Computed values

| Crystal | System | Method | Remark | Distance from Ti to its nearest atom [Å] |
|---|---|---|---|---|
| an extra Ti atom in amorphous Si4O5N2 | charge +1, mean over cells' lowest sites | r2SCAN meta-GGA | this method missed its lab check; a learned potential made the glass | 1.89 |